DFT results

According to DFT (r2SCAN), C substituting for Si at the coincidence interface of tetragonal MoSi2(110) with β-Si3N4(0001) (areal solute density 1/0.53 nm⁻², commensurate 3:1 surface cells, θ = 29.9°, ε(Si₃N₄) = 3.1%, 2.8%) (remark: this method missed its lab check; an idealized interface, with no sites tried inside the Si3N4; the fracture surfaces are metastable) has an effect of solute on work of separation, per solute atom, Rice-Wang (positive = cohesion-enhancing, negative = embrittling), MoSi₂-side fracture surface carrying the solute of 0.99 eV and a change in Griffith work of interfacial separation due to the solute, per unit area, solute on the MoSi₂ free surface after cleavage of 0.30 J m-2.

According to RPBE, Ti at the Σ13 (314̄0)[0001] STGB in hcp Ru (solute coverage of one atom per 0.83 nm²) (remark: only its sign in r2SCAN was checked against measurements; the host has moments that may be an artifact) has a Rice-Wang ΔW_sep per solute, no solute migration to a better surface site after cleavage (< 0 embrittling) of 0.19 eV.

According to DFT (PBEsol), S on the Mo site at the (103)[010] symmetric tilt grain boundary in C11b MoSi₂ (solute coverage of one atom per 0.99 nm²) (remark: not checked against measurements) has a free-surface minus interface segregation energy per solute atom (Rice-Wang, negative = embrittling), with the most stable site on either fracture surface of -4.81 eV.

According to RPBE, Mg substituting for Al at the (101)[010] symmetric tilt grain boundary in θ-CuAl2 (one solute atom per 0.92 nm²) (remark: not checked against measurements; a lower structure of the clean boundary exists) has a free-surface minus interface segregation energy per solute atom (Rice-Wang, negative = embrittling), with the most stable site on either fracture surface of -0.02 eV.